Computed values

* NaSrP(20-21) surface (P-62m, No. 189): r2SCAN surface energy γ 0.75 J/m2
* Mg7WO8(O2)4 (P1, No. 1): HSE06 calculated band gap E_g 3.04 eV
* scheelite-type ZrGeO4(001) surface: band alignment in G0W0 (on r2SCAN's bands) G0W0 ionization potential 9.19 eV, depth of the G0W0 conduction band minimum below the vacuum level at the most stable surface 2.85 eV
* HfCuSiAs (P4/nmm, No. 129): r2SCAN E_ads(H) from r2SCAN -0.72 eV
* ottemannite Sn2S3: r2SCAN+rVV10 shear elastic modulus 19 GPa, Young's modulus 48 GPa
* MoAl2 (Cmcm, No. 63): RPA on RPBE's orbitals, for r2SCAN's lowest face E_surf (RPA) 1.92 J/m2
* CaGd2O4 (Pnma): HSE06 calculated direct band gap 5.00 eV
* La5AgTe4 (C2/m, No. 12): r2SCAN shear elastic modulus 24 GPa, Young's modulus 63 GPa
* Y2InSe(10-14) surface (R-3m, No. 166): r2SCAN+rVV10 E_vac − E_F 3.63 eV
* LiSr8Cu15O16 (C2/m, No. 12): HSE06 net magnetization 0.00 Bohr magnetons per atom
* Pd2F5 (P-1, No. 2): r2SCAN cell volume per atom 13.3 Å^3/atom
* BaNiO2(111) surface (Cmcm, No. 63), no spin: r2SCAN+U surface energy γ 1.13 J/m2